compound & case & method & remark & reaction energy for filling the oxygen vacancy with ½Cl2 (charge state 0 → +1, Fermi level at the CBM, negative if favorable) [eV] & reaction energy for filling the oxygen vacancy with ½Cl2 (charge state +2 → +1, Fermi level at the CBM, negative if favorable) [eV] \\
\hline
Cl on O's site in amorphous InGaZnO4 (cooled at 3 K/ps) & mean over sites & HISS & a learned potential made the glass; not checked against measurements & -1.64 & -2.37 \\